Simulation summary

r2SCAN run on tetragonal ZrOS in P4/nmm finished: average QTAIM charge of Zr = 2.45 e, average QTAIM charge of O = -1.32 e, average QTAIM charge of S = -1.13 e